amorphous SiBCN with 8% H (modelled as Si28B24N54C8H10), reaction B-N + H2 → B-H + H-N of one molecule with one B-N bond, at one 1.55 Å bond picked for a low transition state, with the attacked B bonded to 3 N, and the leaving N to 2 B and 1 Si at angles of 105° and 118° to the bond, in the product / r2SCAN+rVV10 (remark: the glass is a bond-switching model) / distance from the attacked B to the leaving N: 2.90 Å / distance from the attacked B to the molecule's attacking H: 1.20 Å / distance from the molecule's attacking H to the transferred H: 1.87 Å / distance from the leaving N to the transferred H: 1.02 Å